Computed values

| Crystal | Theory | Largest atomic moment [μB] | Magnetisation [T] | Lead of parallel spins over the best other order [meV per magnetic atom] |
|---|---|---|---|---|
| Magnéli phase Ti₆O₁₁ | r2SCAN+U | 0.58 | 0.00 | -3 |